Computed values

compound, system, method, remark, result
CH₃C(O)CHC(CH₂)O ligand transfer from adsorbed Cu(CH₃C(O)CHC(CH₂)O)(acac) to the Cu(111) surface leaving adsorbed Cu(acac), acac: acetylacetonate, harmonic transition-state theory on RPBE//rev-vdW-DF2, -, log10 of the forward rate constant in s⁻¹ at 200 °C 6.7; log10 of the forward rate constant in s⁻¹ at 300 °C 7.7; log10 of the forward rate constant in s⁻¹ at 400 °C 8.3; log10 of the reverse reaction rate per site in s⁻¹ at unit coverages and 300 °C 6.3
the reaction SiH2* → SiH* + H* on Mo(111), -, harmonic transition-state theory on rev-vdW-DF2, this method missed its lab check on barriers, log10 of the forward rate constant in s⁻¹ at 200 °C 12.2; log10 of the forward rate constant in s⁻¹ at 300 °C 12.4; log10 of the forward rate constant in s⁻¹ at 400 °C 12.5; log10 of the reverse reaction rate per site in s⁻¹ at unit coverages and 300 °C 9.0
H₂O(ads) → OH(ads) + H(ads) on the Ru(0001) surface, -, harmonic transition-state theory on rev-vdW-DF2, this method missed its lab check on barriers, log10 of the forward rate constant in s⁻¹ at 200 °C 5.6; log10 of the forward rate constant in s⁻¹ at 300 °C 6.7; log10 of the forward rate constant in s⁻¹ at 400 °C 7.6; log10 of the reverse reaction rate per site in s⁻¹ at unit coverages and 300 °C 2.3; log10 of the reactive sticking probability at 300 °C -3.2
the reaction cyclo[CCH2CH2CHCCH2CH2CH]* → cyclo[CCH2CH2CHCCHCH2CH]* + H* on Ir(111), -, harmonic transition-state theory on RPBE//rev-vdW-DF2, -, log10 of the forward rate constant in s⁻¹ at 200 °C 9.7; log10 of the forward rate constant in s⁻¹ at 300 °C 10.3; log10 of the forward rate constant in s⁻¹ at 400 °C 10.7; log10 of the reverse reaction rate per site in s⁻¹ at unit coverages and 300 °C 6.7